First-principles data

Neutral Zrᵢ in monoclinic InZr₄N (P2/m) (24-site supercell, all Δμ = 0 relative to the elemental phases) was studied in DFT (r2SCAN), where its formation enthalpy equals 4.97 eV.
Neutral Vac_{O} (next to 1 Mo) in orthorhombic MoO₃ (molybdenum trioxide) (Pnna) (supercell size: 32 atoms, chemical potential limit: Mo-rich) was studied in PET-OMAD-S (machine-learned potential), where its formation enthalpy equals 0.56 eV.
Neutral Vac_{Nb} (site 1 of 2) in trigonal WNb₂Se₂Te₄ (P3m1) (36-site supercell, all Δμ = 0 relative to the elemental phases) was studied in r2SCAN+rVV10, where its formation enthalpy equals 2.40 eV.
Within DFT (r2SCAN), a neutral Sc vacancy in LaScAl2 (Fm-3m) (32-atom cell, from the pure elements) (remark: doubtful) is found to have a formation enthalpy of 2.16 eV.
Within hybrid DFT (HSE06), neutral Vac_{Ca} (next to 4 Ca and 12 Pt) in trigonal Pt₈LaCa₃ (P3m1) (36-site supercell, all Δμ = 0 relative to the elemental phases) (remark: doubtful: it includes the strain energy of another functional's geometry) is found to have a formation enthalpy of 2.26 eV.
Within GAM, neutral Vac_{As} in orthorhombic InB₃P₂As₂ (Amm2) (72-site supercell, all Δμ = 0 relative to the elemental phases) (remark: doubtful: it includes the strain energy of another functional's geometry) is found to have a formation enthalpy of -1.03 eV.
Within rVV10, neutral I_{Cl} (site 2 of 3) in monoclinic Be₂Cl₃I (Cm) (36-site supercell, all Δμ = 0 relative to the elemental phases) is found to have a formation enthalpy of 1.23 eV.
Neutral Vac_{Ru} (next to 4 Hf and 4 Sc) in trigonal Ru₃HfSc₂ (P-3m1) (36-site supercell, all Δμ = 0 relative to the elemental phases) was studied in PET-MAD-S 1.6 (machine-learned potential), where its formation enthalpy equals 1.52 eV.
Within hybrid DFT (HSE06), a neutral Ge-on-Zn antisite (site 3 of 3) in Ir6Zn5Ge (Cmmm) (36-atom cell, from the pure elements) (remark: doubtful: it includes the strain energy of another functional's geometry) is found to have a formation enthalpy of -0.94 eV.
Neutral Oᵢ in monoclinic Pd₄Sc₅Si₆ (C2/m) (30-site supercell, all Δμ = 0 relative to the elemental phases) was studied in OFR2 (remark: doubtful: it includes the strain energy of another functional's geometry), where its formation enthalpy equals -3.01 eV.
Within LAK, neutral Arᵢ in orthorhombic SiO₂ (silica) (Cmc2₁) (supercell size: 24 atoms, chemical potential limit: O-rich) (remark: doubtful: it includes the strain energy of another functional's geometry) is found to have a formation enthalpy of -0.03 eV.
Within PET-MAD-S 1.6 (machine-learned potential), neutral Vac_{Pd} (site 2 of 2) in tetragonal ZnPd₆Zr (P4/mmm) (32-site supercell, all Δμ = 0 relative to the elemental phases) is found to have a formation enthalpy of 1.77 eV.